Calculated properties

[r²SCAN with HSE06 band edges] Ba2MgGa2P4 (C2/m), Fe on Mg's site: no. of unpaired electrons for defect charge +3 = 3, no. of unpaired electrons for defect charge +2 = 4, no. of unpaired electrons for defect charge 0 = 4
[r²SCAN with HSE06 band edges] K2MgH4 (I4/mmm), Na_K: no. of unpaired electrons for defect charge +2 = 0.00, no. of unpaired electrons for defect charge 0 = 0.00, no. of unpaired electrons for defect charge -1 = 1
[r²SCAN+rVV10 with HSE06 band edges] sphalerite zinc telluride, Ti_Zn: no. of unpaired electrons for defect charge +2 = 0.00, no. of unpaired electrons for defect charge +1 = 1, no. of unpaired electrons for defect charge 0 = 2
[r²SCAN with HSE06 band edges] 8H-carborundum (P63mc), B_C, site 2b at 1/3 2/3 0.22: no. of unpaired electrons for defect charge +1 = 0.00, no. of unpaired electrons for defect charge 0 = 1, no. of unpaired electrons for defect charge -1 = 0.00
[r²SCAN with HSE06 band edges] Ag2Ta4O11 (R-3c), Ag_Ta, site 6b at 0 0 0 (remark: further charges may be stable): no. of unpaired electrons for defect charge +4 = 2, no. of unpaired electrons for defect charge -2 = 0.00, no. of unpaired electrons for defect charge -3 = 1, no. of unpaired electrons for defect charge -4 = 0.00
[r²SCAN+rVV10 with HSE06 band edges] zirconium disulphide (P63mc), vanadium replacing Zr: no. of unpaired electrons for defect charge +1 = 0.00, no. of unpaired electrons for defect charge 0 = 1, no. of unpaired electrons for defect charge -1 = 2
[r²SCAN+rVV10 with HSE06 band edges] Mg2Cd2Te3Se (C2), Ce_Cd (remark: further charges may be stable): no. of unpaired electrons for defect charge +1 = 1, no. of unpaired electrons for defect charge 0 = 2
[r²SCAN with HSE06 band edges] LiCuO (I4/mmm), Mn_Li: no. of unpaired electrons for defect charge +1 = 5, no. of unpaired electrons for defect charge 0 = 4
[r²SCAN with HSE06 band edges] tetragonal chalcocite (dicopper sulfide), As_S (remark: further charges may be stable): no. of unpaired electrons for defect charge 0 = 1, no. of unpaired electrons for defect charge -1 = 0.00
[r²SCAN with HSE06 band edges] YAlO3 (Pnma), Y vacancy: no. of unpaired electrons for defect charge -2 = 1, no. of unpaired electrons for defect charge -3 = 0.00
[r²SCAN+rVV10 with HSE06 band edges] InAlAs2 (R3m), In vacancy (remark: further charges may be stable): no. of unpaired electrons for defect charge +3 = 0.00, no. of unpaired electrons for defect charge +1 = 0.00, no. of unpaired electrons for defect charge -2 = 1, no. of unpaired electrons for defect charge -3 = 0.00
[r²SCAN+rVV10 with HSE06 band edges] Ca5MgTe6 (C2/m), V_Ca, site 2a at 0 0 0: no. of unpaired electrons for defect charge -1 = 1, no. of unpaired electrons for defect charge -2 = 0.00
[r²SCAN with HSE06 band edges] monoclinic monocalcium gallate, Cl_O, site 4e at 0.03 0.53 0.82: no. of unpaired electrons for defect charge +1 = 0.00, no. of unpaired electrons for defect charge 0 = 1, no. of unpaired electrons for defect charge -1 = 0.00
[r²SCAN with HSE06 band edges] baddeleyite titanium(IV) oxide, Ga_Ti: no. of unpaired electrons for defect charge +1 = 0.00, no. of unpaired electrons for defect charge 0 = 1, no. of unpaired electrons for defect charge -1 = 0.00
[r²SCAN with HSE06 band edges] BaNbSbO6 (P-31c), Ba vacancy (remark: further charges may be stable): no. of unpaired electrons for defect charge 0 = 0.00, no. of unpaired electrons for defect charge -1 = 1, no. of unpaired electrons for defect charge -2 = 0.00
[r²SCAN with HSE06 band edges] monoclinic Dy2O3 (C2/m), C on O's site, site 2a at 0 0 0: no. of unpaired electrons for defect charge +4 = 0.00, no. of unpaired electrons for defect charge +3 = 1, no. of unpaired electrons for defect charge +2 = 0.00, no. of unpaired electrons for defect charge 0 = 2, no. of unpaired electrons for defect charge -1 = 1, no. of unpaired electrons for defect charge -2 = 0.00